Calculated properties

r²SCAN predicts that the (010) surface of BaSeS (space group Cc) (4.9 Å film) has a theoretical bandgap energy of 2.01 eV.
GGA-PBEsol gives PbSnCaSrO6 (space group I-4, no. 82) a formation energy of -2.04 eV/atom.